First-principles data

orthorhombic Ac3SbAsN (No. 62) by HSE06 hybrid DFT => calculated Eg (direct) 0.69 eV, calculated Eg^SOC 0.59 eV